compound, symmetry, case, method, specific surface energy [J m-2]
Au2CuSn3(10-10), No. 164, 7.4 Å thick film, DFT-PBEsol, 0.81